First-principles data

- LuSbI6 [C2]: MACE-MPA-0+D3(BJ) (machine-learned potential) VRH shear modulus G 6.97 GPa, Young's modulus (Voigt–Reuss–Hill average) 17.08 GPa, ν_VRH 0.225